Simulation summary

When a neutral Si-on-Mg antisite in Mg3RhAl3Si2 (P31m) (54-atom cell) is calculated with DFT (r2SCAN), the average outward displacement of the defect's nearest neighbors is -0.051 angstrom and the largest displacement of a host atom is 0.158 angstrom.
When neutral S_Mo in tungsten molybdenum tin sulfide (WMo2SnS8) (P-6m2) (48-atom supercell) is calculated with r²SCAN+D3(BJ), the average outward displacement of the defect's nearest neighbors is 0.063 angstrom and the largest displacement of a host atom is 0.170 angstrom.
We ran DFT (PBEsol) on neutral Cr_Rh in intermetallic CrIr2Rh (I-4m2) (32-atom supercell) (remark: doubtful) and found that its average outward displacement of the defect's nearest neighbors is -0.020 angstrom and its largest displacement of a host atom is 0.053 angstrom.
We ran DFT (r2SCAN) on neutral V_La (14-fold site) in intermetallic La6CoZn2 (P-62m) (27-atom supercell) (remark: doubtful: the result may have an error that comes from the set-up or the analysis) and found that its average outward displacement of the defect's nearest neighbors is 0.529 angstrom.
We ran DFT (r2SCAN) on a neutral Al vacancy in Ti2Ru2NiAl (P3m1) (36-atom cell) and found that its average outward displacement of the defect's nearest neighbors is -0.013 angstrom and its largest displacement of a host atom is 0.044 angstrom.
When a neutral C vacancy (site 2 of 6) in Si2C3 (Cm) (50-atom cell) is calculated with DFT (r2SCAN) (remark: doubtful: the result may have an error that comes from the set-up or the analysis), the average outward displacement of the defect's nearest neighbors is 0.075 angstrom.
We ran DFT (r2SCAN) on neutral Pt_Co (next to 6 Co, 4 Cu and 2 Pt) in intermetallic Co3PtCu4 (P2/m) (32-atom supercell) and found that its average outward displacement of the defect's nearest neighbors is 0.052 angstrom and its largest displacement of a host atom is 0.075 angstrom.
We ran DFT (r2SCAN) on neutral V_Si in lanthanum cobalt silicide (La2CoSi) (R3m) (28-atom supercell) and found that its average outward displacement of the defect's nearest neighbors is 0.174 angstrom and its largest displacement of a host atom is 0.177 angstrom.
We ran r²SCAN+D3(BJ) on neutral Ti_Pt (site 2 of 2) in titanium platinum selenide (TiPt3Se8) (P-3m1) (36-atom supercell) and found that its average outward displacement of the defect's nearest neighbors is 0.063 angstrom and its largest displacement of a host atom is 0.094 angstrom.
When neutral V_Cu (site 2 of 2) in intermetallic AgCu6In (P-6m2) (24-atom supercell) is calculated with DFT (r2SCAN), the average outward displacement of the defect's nearest neighbors is -0.008 angstrom and the largest displacement of a host atom is 0.189 angstrom.
We ran DFT (r2SCAN) on a neutral Mo vacancy in Ta3Mo (P-1) (32-atom cell) and found that its average outward displacement of the defect's nearest neighbors is -0.064 angstrom and its largest displacement of a host atom is 0.107 angstrom.
We ran DFT (r2SCAN) on a neutral Ge vacancy (site 2 of 4) in CoNi7Ge4 (Pm) (24-atom cell) and found that its average outward displacement of the defect's nearest neighbors is -0.062 angstrom and its largest displacement of a host atom is 0.534 angstrom.
We ran DFT (r2SCAN) on neutral V_Sc (site 2 of 2) in ScGeSbTe4 (Cm) (42-atom supercell) and found that its average outward displacement of the defect's nearest neighbors is 0.003 angstrom and its largest displacement of a host atom is 0.766 angstrom.
When neutral Rh_Zn in intermetallic MgRh4ZnGa2 (P4/mmm) (32-atom supercell) is calculated with DFT (r2SCAN), the average outward displacement of the defect's nearest neighbors is 0.018 angstrom and the largest displacement of a host atom is 0.025 angstrom.
We ran DFT (r2SCAN) on neutral V_Sr in strontium rhodium cobalt silicide (Sr2RhCoSi2) (P-4m2) (24-atom supercell) and found that its average outward displacement of the defect's nearest neighbors is -0.003 angstrom and its largest displacement of a host atom is 0.037 angstrom.
When neutral V_Ir in intermetallic Ru4Ir4Co (I4/mmm) (27-atom supercell) is calculated with DFT (r2SCAN), the average outward displacement of the defect's nearest neighbors is 0.004 angstrom and the largest displacement of a host atom is 0.058 angstrom.
We ran r²SCAN+D3(BJ) on neutral V_Hf (next to 4 S and 2 Se) in Hf3TiS2Se6 (C2/m) (36-atom supercell) and found that its average outward displacement of the defect's nearest neighbors is 0.095 angstrom and its largest displacement of a host atom is 0.163 angstrom.
We ran DFT (r2SCAN) on a neutral Cu vacancy (site 3 of 4) in Au3Cu8 (C2/m) (33-atom cell) and found that its average outward displacement of the defect's nearest neighbors is -0.013 angstrom and its largest displacement of a host atom is 0.093 angstrom.
We ran DFT (r2SCAN) on neutral V_N in hafnium zirconium nitride (Hf2ZrN) (Pnna) (32-atom supercell) and found that its average outward displacement of the defect's nearest neighbors is 0.038 angstrom and its largest displacement of a host atom is 0.049 angstrom.
When neutral V_Sr (site 3 of 3) in strontium bismuth oxide (Sr4Bi2O) (P21/m) (28-atom supercell) is calculated with hybrid DFT (HSE06), the average outward displacement of the defect's nearest neighbors is 0.491 angstrom and the largest displacement of a host atom is 0.748 angstrom.
When neutral Ga_Li (site 2 of 2) in lithium aluminum gallium oxide (Li3AlGa2O6) (C2/m) (36-atom supercell) is calculated with DFT (r2SCAN), the average outward displacement of the defect's nearest neighbors is 0.115 angstrom and the largest displacement of a host atom is 0.127 angstrom.
We ran DFT (r2SCAN) on neutral V_Li (12-fold site) in lithium gold nitride (Li7AuN2) (Cmmm) (40-atom supercell) and found that its average outward displacement of the defect's nearest neighbors is -0.001 angstrom and its largest displacement of a host atom is 0.249 angstrom.
When neutral Ga_Sc (next to 4 Cu, 1 Ga, 3 Ru and 6 Sc) in intermetallic Sc4RuCu2Ga (R-3m) (32-atom supercell) is calculated with DFT (r2SCAN), the average outward displacement of the defect's nearest neighbors is -0.052 angstrom and the largest displacement of a host atom is 0.161 angstrom.
When neutral Al_V in intermetallic V2CuAl (P4/mmm) (32-atom supercell) is calculated with DFT (r2SCAN), the average outward displacement of the defect's nearest neighbors is 0.019 angstrom and the largest displacement of a host atom is 0.059 angstrom.
When a neutral Ti vacancy in TiMnFe2Ir2Al2 (P-4m2) (32-atom cell) is calculated with DFT (r2SCAN) (remark: doubtful), the average outward displacement of the defect's nearest neighbors is -0.133 angstrom and the largest displacement of a host atom is 0.277 angstrom.
We ran DFT (r2SCAN) on a neutral In-on-Sc antisite (site 1 of 3) in Sc2InN3 (P2/m) (24-atom cell) and found that its average outward displacement of the defect's nearest neighbors is 0.040 angstrom and its largest displacement of a host atom is 0.060 angstrom.
We ran DFT (PBEsol) on neutral V_Ta (site 2 of 2) in intermetallic Ta3NbCo12 (P-6m2) (48-atom supercell) and found that its average outward displacement of the defect's nearest neighbors is -0.085 angstrom and its largest displacement of a host atom is 0.121 angstrom.
When a neutral Si vacancy in Ge2Si (I41/amd) (30-atom cell) is calculated with DFT (r2SCAN), the average outward displacement of the defect's nearest neighbors is -0.261 angstrom and the largest displacement of a host atom is 0.265 angstrom.
When neutral Ir_U in uranium iridium carbide (U2IrC2) (I4/mmm) (25-atom supercell) is calculated with DFT (PBEsol), the average outward displacement of the defect's nearest neighbors is -0.099 angstrom and the largest displacement of a host atom is 0.213 angstrom.
We ran DFT (r2SCAN) on neutral Y_Ca in intermetallic CaMg6Y (P4/mmm) (32-atom supercell) and found that its average outward displacement of the defect's nearest neighbors is -0.036 angstrom and its largest displacement of a host atom is 0.039 angstrom.
We ran DFT (r2SCAN) on a neutral Zn-on-Ag antisite in Au4AgZn2Al (R-3m) (32-atom cell) and found that its average outward displacement of the defect's nearest neighbors is -0.027 angstrom and its largest displacement of a host atom is 0.104 angstrom.
When neutral V_Sb in strontium bismuth antimonide (Sr4Bi2Sb) (I-42d) (28-atom supercell) is calculated with DFT (r2SCAN), the average outward displacement of the defect's nearest neighbors is 0.249 angstrom and the largest displacement of a host atom is 0.328 angstrom.